The reaction O-[C3H9Si]* + ZrCl4 → O-ZrCl3* + [C3H9Si]Cl at a full inhibitor layer of (dimethylamino)trimethylsilane (bound by SiMe3(NMe2) + H* → SiC3H9* + C2H7N; 2.8 per nm²) on amorphous SiO2 with 4.1 OH per nm² (1.45 nm² cell) was studied in r²SCAN+rVV10 (remark: one patch of a glass that a learned potential made; the slab has a lower form), where its reacting Si-Cl distance at the transition state equals 2.62 Å, its reacting Zr-O distance at the transition state equals 2.17 Å, its reacting Si-O distance at the transition state equals 2.32 Å and its reacting Zr-Cl distance at the transition state equals 2.49 Å.